DFT results

Na2BiSbO4 (#5) by HSE -> calculated band gap E_g 2.1 eV
ZrSSe (#156), isolated sheet, 2 layers thick by HSE06@PBE (remark: doubtful: differences from other cells or methods may come from unequal k-meshes, smearings or other settings) -> calculated minimum vertical band gap 2.243 eV
TiAgAl2 (P4/mmm), (110) surface, 4.1 Å film by GGA-PBE -> density of electronic states g(E) within roughly 0.2 eV on either side of the Fermi level 0.836 states/eV per atom
SnGeSb2Te5 (Cm), (010) surface, 6.2 Å film by HSE -> valence band maximum below the vacuum level 4.8 eV